Simulation summary

r2SCAN+rVV10 gives C22H18CuEr2N2O18 (space group P-1) an elastic constant (C44) of 9.9 GPa, an elastic constant (C55) of 18.2 GPa, an elastic constant (C66) of 13.2 GPa, an elastic constant (C14) of -0.6 GPa, an elastic constant (C15) of 15.9 GPa and an elastic constant (C16) of 5.0 GPa.

r2SCAN+rVV10 gives Tb6Cs2N2Te7 (space group C2/m) an energy of formation of -1.77 eV/atom.